AgGa2 in #123 | PBE | crystal density: 7.236 g/cm³ | nearest-neighbor distance averaged over all atoms: 2.640 angstrom | unit-cell edge length a: 3.012 angstrom | unit-cell parameter c: 6.256 angstrom | average distance from the Ag site to its 12 nearest neighbors: 2.886 angstrom
strontium dibromide (SrBr2) in #225, at the lattice parameters of SrCl2 | PBEsol | bulk modulus B: 65 GPa
nickel chlorostannate (NiSnCl6) in #146, at the lattice parameters of NiSnBr6 | r2SCAN0 | largest single-site spin moment (m_max): 1.731 μ_B
NaCu3Ru2S6 in C2/m, +1.12% shear strain between [100] and [010] | PBE | nearest-neighbor distance averaged over all atoms: 2.236 angstrom | min. Na–1NN distance: 2.800 angstrom | maximum distance from Na to its first-shell neighbors: 2.871 angstrom